DFT results

r²SCAN gives Ca₂NiPt₄Sb₃ (P4̄m2) a net spin moment of 0.0 Bohr magnetons per atom.
r²SCAN predicts that BaPtSnSi₂ (I4mm) has a modulus of rigidity (G) of 45.5 GPa, a Young modulus of 116 GPa, a Poisson's ratio ν of 0.27, a volumetric mass density of 7.57 g cm⁻³, a modulus of hydrostatic compression of 84.7 GPa and an elastic anisotropy index Aᵁ of 0.05.
r²SCAN gives the Mössbauer hyperfine parameters of 121Sb in Zr₄BiSbAs₂ (P6̄m2) an antimony isomer shift referenced to InSb of 1.43 mm/s, a nuclear quadrupole coupling constant of antimony of 1.80 mm/s, an electric field gradient Vzz at Sb of -4.11 ×10²¹ V/m² and an EFG asymmetry parameter η at the Sb site of 0.00.
r²SCAN predicts that magnesium hydrogen selenite (P2₁/c) has an average Bader volume per Mg atom of 4.7 Å³, an average Bader volume per H atom of 1.5 Å³, an average Bader volume per Se atom of 15.5 Å³ and an average Bader volume per O atom of 15.7 Å³.
r²SCAN predicts that Ca₂CoZnC (P4/mmm) has an unscreened plasma frequency of 3.15 eV, a root mean square (RMS) electron velocity on the Fermi surface of 4.00 ×10⁵ m/s, a ρλ of 21.1 ×10⁻¹⁶ Ω m², a smallest principal plasma frequency of 2.51 eV, a largest principal plasma frequency of 4.15 eV and a ρλ along the most favorable axis of 12.9 ×10⁻¹⁶ Ω m².
r²SCAN predicts that CaTi₄Ir₅ (P4/mmm) (remark: metallic, and in good metals electrons carry most of the heat) has a bulk/shear modulus ratio of 2.39, a longitudinal sound velocity vL of 4.81 km/s, a sound velocity vT (shear mode) of 2.49 km/s, an average elastic wave velocity vm of 2.79 km/s, a θD of 331 K and a glass limit of κ_lat of 0.87 W m⁻¹ K⁻¹.
r2SCAN+rVV10 gives K₂Mg₃SiAs₄ (C222) a Si–As nearest-neighbor distance of 2.43 Å, a Mg–As nearest-neighbor distance of 2.60 Å and a K–As nearest-neighbor distance of 3.48 Å.
r²SCAN gives CeCu₆O₈Br (Fm3̄m) a μ0M of 0.058 T and a spin polarization P at the Fermi energy of 97 %.
r²SCAN gives AuIn₅S₈ (F4̄3m) an E_form of -0.7 eV/atom.
r²SCAN predicts that SrCuIn₂ (Cmcm) has a stiffness matrix element C11 of 90.7 GPa, a stiffness matrix element C12 of 37.2 GPa, a stiffness matrix element C13 of 40.0 GPa, a stiffness matrix element C22 of 61.9 GPa, a stiffness matrix element C23 of 15.7 GPa and a stiffness matrix element C33 of 94.7 GPa.
r2SCAN+U shifted to the HSE06 gap predicts that CaFeO2I (C2/m) has a real part of the refractive index for E ∥ c at 589 nm of 1.98, a refractive index at 589 nm in a direction 20° from the b axis of 2.09 and a refractive index at 589 nm for light polarized at 22° to a of 2.11.
HSE06 predicts that SrBePF (P4/nmm) has a computed bandgap energy of 2.0 eV.